DFT results

Formula	Symmetry	System	Functional	Result
rhombohedral Ba9As4S15	R3m, No. 160	-	r²SCAN+rVV10	mean Bader basin volume (Ba) 27.2 Å³; mean Bader basin volume (As) 22.9 Å³; mean Bader basin volume (S) 32.7 Å³
orthorhombic Sn2In9Sr3	Immm, No. 71	-	r²SCAN	reflectance (450 nm) 68 %; reflectance (550 nm) 64 %; reflectance (633 nm) 62 %; reflectance (650 nm) 63 %
rhombohedral GaZnAu2Sc4	R-3m, No. 166	-	r²SCAN	mean Bader charge (Sc) 1.57 e; mean Bader charge (Au) -2.01 e; mean Bader charge (Zn) -0.91 e; mean Bader charge (Ga) -1.34 e
tetragonal RhNi12Fe3	P4/mmm, No. 123	-	r²SCAN	volume 11.0 Å³/atom
C17H15N2O2	Cc	-	r²SCAN+rVV10	other spins edge below the valence band top 0.92 eV; other spins edge above the conduction band bottom 1.28 eV
LaY	R-3m	-	r²SCAN	volume 34.8 Å³/atom
rhombohedral La4Se3	R-3m, No. 166	-	r²SCAN+rVV10	wavelength (dip in reflectance) 540 nm; reflectance (dip in reflectance) 24 %
Ba3Al3P5	R-3c	-	r²SCAN+rVV10 shifted to the HSE06 gap	refractive index at long wavelengths 2.73; electronic permittivity 7.47; refractive index at 589 nm 3.11; birefringence at long wavelengths 0.014; birefringence at 589 nm 0.048; onset of direct absorption at 1 per μm 2.26 eV
hexagonal Au3Ir2Ti3	P-62m, No. 189	-	r²SCAN	field gradient Vzz (Ti) 5.28 ×10²¹ V/m²; field gradient's asymmetry (Ti) 0.48; quadrupole coupling size (Ti) 31.5 MHz; highest NQR line (Ti) 6.60 MHz
orthorhombic Al2ZnCuIr2Zr3	Amm2, No. 38	193Ir Mössbauer spectroscopy	r²SCAN	isomer shift against Ir metal (Ir) 1.88 mm/s
trigonal Cr2CaBaO8	P-3m1, No. 164	-	r²SCAN shifted to the HSE06 gap	onset of direct absorption at 1 per μm 4.24 eV; calculated onset above band gap 0.05 eV; onset of direct absorption at 10 per μm 4.38 eV; direct absorption at 589 nm 0.00 per μm; efficiency of an ideal solar cell 0.5 μm thick by direct absorption 0.0 %
monoclinic TaSrNaS4	P2_1/m, No. 11	-	r²SCAN+rVV10 shifted to the HSE06 gap	refractive index at long wavelengths 2.26; electronic permittivity 5.10; refractive index at 589 nm 2.39; birefringence at long wavelengths 0.066; birefringence at 589 nm 0.083; Abbe number 12